1. Ca4 Ge1 In1 N2 [No. 38]: DFT (r2SCAN) In 5s electron count per atom (filled states) 1.4, occupied In 5s band center relative to the Fermi level -5.26 eV, In 5p electron count per atom (filled states) 2.3, occupied In 5p band center relative to the Fermi level -2.19 eV, Ge 4s electron count per atom (filled states) 1.6, occupied Ge 4s band center relative to the Fermi level -8.05 eV
2. CHN5O2 [No. 4]: r2SCAN+rVV10 C 2p electron count per atom (filled states) 2.1, carbon 2p band centre (filled states only, valence band top at zero) -4.78 eV, H 1s electron count per atom (filled states) 0.5, hydrogen 1s band centre (filled states only, valence band top at zero) -8.01 eV, O 2p electron count per atom (filled states) 4.3, oxygen 2p band centre (filled states only, valence band top at zero) -2.37 eV